First-principles data

aqueous oxidation of the Si-C bond of Si(OSiH3)3-CH3 (a cluster model of a low-k organosilicate) by H2O2 with F⁻, 1 mol dm⁻³ preassociated etchant, 3 further water molecules treated explicitly, oxidation in more than one elementary step by ωB97M-V/SMD//B3LYP-D4 (remark: this method missed its lab check) -> Gibbs energy of the reactant complex relative to the separated reactants (25 °C) 28.3 kJ/mol, Gibbs energy of the first transition state relative to the separated reactants (Si-O forms and H transfer, 25 °C) 74.3 kJ/mol, Gibbs energy of the intermediate relative to the separated reactants (adduct, 25 °C) 69.4 kJ/mol, Gibbs energy of the second transition state relative to the separated reactants (C-O forms, Si-C breaks, O-O breaks and H transfer, 25 °C) 157.9 kJ/mol, Gibbs energy of the product complex relative to the separated reactants (25 °C) -310.2 kJ/mol
Si–Ge bond cleavage by aqueous HF2⁻ in Si(OSiH3)3-GeH3 (a cluster model of SiGe beneath its native oxide), extra explicit waters: 3, etchant: 1 M, mechanism: associative by PBE0-D3(BJ)/SMD//B3LYP-D4 (remark: this method missed its lab check) -> Gibbs energy of the reactant complex relative to the separated reactants (25 °C) 36.9 kJ/mol, Gibbs energy of the first transition state relative to the separated reactants (Si-F forms, 25 °C) 54.8 kJ/mol, Gibbs energy of the first intermediate relative to the separated reactants (adduct, 25 °C) 40.3 kJ/mol, Gibbs energy of the second transition state relative to the separated reactants (Si-Ge breaks, 25 °C) 67.0 kJ/mol, Gibbs energy of the second intermediate relative to the separated reactants (with the bond broken and a new group on the center, 25 °C) 34.1 kJ/mol, Gibbs energy of the third transition state relative to the separated reactants (2 H transfers, 25 °C) 47.7 kJ/mol
In–As bond cleavage in In(OH)2(H2O)-AsH2 (a cluster model of InAs) by HBr in aqueous solution, with 3 extra waters treated explicitly, 1 mol L⁻¹ preassembled etchant, metal first coordinates the incoming group by PBE0-D3(BJ)/SMD//B3LYP-D4 (remark: this method missed its lab check; includes the metal's uptake of water; the metal may hold too few waters) -> Gibbs energy of the reactant complex relative to the separated reactants (25 °C) -52.4 kJ/mol, Gibbs energy of the first transition state relative to the separated reactants (In-Br forms, 25 °C) -36.2 kJ/mol, Gibbs energy of the first intermediate relative to the separated reactants (with the bond whole and a new group other than water on the metal, 25 °C) -81.4 kJ/mol, Gibbs energy of the second transition state relative to the separated reactants (3 H transfers, 25 °C) 12.3 kJ/mol, Gibbs energy of the second intermediate relative to the separated reactants (with the bond whole and a new group other than water on the metal, 25 °C) -14.7 kJ/mol, Gibbs energy of the third transition state relative to the separated reactants (In-As breaks, 25 °C) -4.1 kJ/mol
aqueous oxidation of the Si-P bond of SiH2(OH)-PH2 (a cluster model of phosphorus-doped silicon) by peracetic acid, extra explicit H2O: 3, etchant: 1 mol/L, reaction type: multistep oxidation by PBE0-D3(BJ)/SMD//B3LYP-D4 (remark: this method missed its lab check) -> Gibbs energy of the reactant complex relative to the separated reactants (25 °C) 14.9 kJ/mol, Gibbs energy of the first transition state relative to the separated reactants (P-O forms and O-O breaks, 25 °C) 74.1 kJ/mol, Gibbs energy of the first intermediate relative to the separated reactants (with the bond whole after the oxidant has split, 25 °C) -287.7 kJ/mol, Gibbs energy of the second transition state relative to the separated reactants (Si-O forms, 25 °C) -267.8 kJ/mol, Gibbs energy of the second intermediate relative to the separated reactants (adduct after the oxidant has split, 25 °C) -326.2 kJ/mol, Gibbs energy of the third intermediate relative to the separated reactants (with the bond whole after the oxidant has split, 25 °C) -308.3 kJ/mol